First-principles data

Within r²SCAN+rVV10, the reaction Mg-O-H* + SiMe3(NMe2) → Mg-O-SiMe3* + HNMe2 (next cycle's ligand exchange; following O-H* + MgCp2 → O-Mg(C5H5)* + CpH and then O-Mg(C5H5)* + H2O → O-Mg(OH)* + CpH; the grafted Mg is bonded to two O and one OH of the surface) on (101)-oriented alpha-cristobalite SiO₂ with a silanol number of 4.9 OH/nm2 (all single silanols) (cell area 1.63 nm²) (remark: the reference surface relaxed to a lower form; the saddle covers only part of the step; the starting fragment isn't quite the equation's; charges from the smooth valence density) is found to have a Bader charge of the reacting O atom at the transition state of -1.49 e, a Bader charge of the reacting H atom at the transition state of 0.46 e, a Bader charge of the reacting Si atom at the transition state of 2.87 e and a Bader charge of the reacting N atom at the transition state of -1.27 e.